Simulation summary

| compound | space group | system | functional | energy relative to the unstrained cell [meV/atom] | mean in-plane stress, positive in tension [GPa] |
|---|---|---|---|---|---|
| PbTiO3 | P4mm | +1% biaxial strain in the (001) plane | PET-OMAD-S (machine-learned potential) | 1.053 | 1.435 |